DFT results

HSE06 ΔSCF on r2SCAN+rVV10 geometries gives an N atom (bonded to 2 H and N, and to Hf of the surface; donating an H bond to F; one of 2 alike) of intact adsorbed N2H4 on fluorinated monoclinic HfO2(-111), with 18.3 F per nm² (coverage 0.76 per nm²) (remark: not checked against measurements; the surface is metastable, as it has a lower form; a bond of the surface opens) a core-level N 1s binding-energy shift (relative to N bonded to 2 H and N in gaseous N2H4) of 1.94 eV.